First-principles data

The neutral Sr vacancy in SrNiH₆ (R-3m) (32-atom cell, μi = μi(pure element)) was studied in MS0 (remark: doubtful: it includes the strain energy of another functional's geometry), where its formation energy equals 9.46 eV. Within HSE06 hybrid DFT, a (101)-oriented La₂Ta₂O₅Se₂ surface (I4/mmm) (film thickness 8.0 Å) is found to have a computed minimum direct energy gap of 0.561 eV.